Simulation summary

TiNi$_2$Ir in P4/mmm
functional: r2SCAN
mean imaginary part of the interband dielectric function from 800 to 2500 nm: 33

MgHfZn$_{11}$ in C2/m
functional: r2SCAN
mean imaginary part of the interband dielectric function from 800 to 2500 nm: 41

Mn$_2$WGe in I4/mmm
functional: r2SCAN
mean imaginary part of the interband dielectric function from 800 to 2500 nm: 44

SnMo$_6$Se$_8$ in R$\bar{3}$
functional: r2SCAN
mean imaginary part of the interband dielectric function from 800 to 2500 nm: 7.4